We ran r²SCAN on Al4As6BGa [No. 8] (on the lattice of GaAl4BP6) (remark: doubtful) and found that its one-third of the trace of the high-frequency dielectric tensor is 9.048 and its n∞ (orientational average) is 3.008.

We ran rev-vdW-DF2 on Sr2AgSn3 [Cm] and found that its V/N is 29.9 A^3/atom.

When As2Mg4PRb [No. 123] is calculated with optPBE-vdW, the elastic modulus C13 is 9.84 GPa, the elastic modulus C33 is 44.03 GPa, the elastic modulus C44 is 8.11 GPa, the VRH Poisson's ratio is 0.250, the polycrystalline longitudinal sound velocity is 4.258 km s⁻¹ and the polycrystalline shear wave velocity is 2.457 km s⁻¹.

We ran r²SCAN on SrCaNi2Si2 [P4mm] and found that its theoretical bandgap energy is 0.00 eV.

When InMg5Zn [No. 123] is calculated with optB86b-vdW, the V/N is 22.2 A^3/atom.

When Ag2Al3AuZr3 [No. 189] (on the lattice of Zr3Rh2AuAl3) is calculated with vdW-DF-cx, the electronic DOS in a window of about ±0.2 eV centered on the Fermi energy is 0.564 states/eV per atom.

We ran HSE06 on Y2FeZnC [P4/mmm] and found that its elastic modulus C33 is 362.7 GPa, its elastic modulus C44 is 50.78 GPa, its VRH Poisson's ratio is 0.244, its polycrystalline longitudinal sound velocity is 5.974 km s⁻¹, its polycrystalline shear wave velocity is 3.474 km s⁻¹ and its Debye temperature (elastic) is 440.3 K.

When Rb2NiBr5 [I4mm] (on the lattice of Cs2NiBr5) is calculated with GGA-PBEsol, the maximum site-projected spin moment is 0.648 Bohr magnetons.

We ran r2SCAN+D3(BJ) on ordered Sr0.5Ca0.5Bi2O4 [No. 8] (+2.4% biaxial strain in the (100) plane) and found that its V/N is 18.0 A^3/atom.

We ran AM05 on ordered Cd0.5Zn0.5SiP2 [No. 82] and found that its heat of formation is -0.25 eV per atom.

We ran HSE06 on HgNaSe [No. 12] and found that its theoretical bandgap energy is 2.12 eV.

When Cu2HgSe4Si [No. 121] (-3% biaxial strain in the (001) plane) is calculated with GGA-PBEsol, the elastic strain energy is 9.211 meV atom⁻¹ and the direction-averaged in-plane stress σip (positive for tension) is -2.293 GPa.

We ran r²SCAN on InLaSb2Te6 [No. 44] (remark: without LO-TO splitting) and found that its highest Γ-point phonon frequency is 147 cm-1.

We ran GGA-PBEsol on ordered Cs0.25Rb0.75HSe [No. 1] and found that its V/N is 29.3 A^3/atom.

When GeINaO6 [No. 149] is calculated with SevenNet-0 (machine-learned potential), the elastic modulus C44 is 14.06 GPa, the VRH Poisson's ratio is 0.294, the polycrystalline longitudinal sound velocity is 4.774 km s⁻¹, the polycrystalline shear wave velocity is 2.577 km s⁻¹ and the Debye temperature (elastic) is 361.3 K.

When Cd2PbSeTe2 [No. 8] (-1.5% uniaxial strain along [010]) is calculated with LDA, the V/N is 34.0 A^3/atom.